Simulation summary

BiAg₅Pd₆(010) (Cmmm) (t_film = 18.7 Å) was studied in HSEsol, where its work function equals 4.65 eV.